Computed values

Q: What does r2SCAN+rVV10 give for a configurationally random alloy of As₂S₁.₁₂₅Se₁.₈₇₅ (space group P2₁/c)?
A: The heat of formation is -0.15 eV/atom.

Task: estimate the r2SCAN result for a random alloy of Ta0.5Cr0.5 (space group Im-3m).
Answer: heat of formation 0.18 eV/atom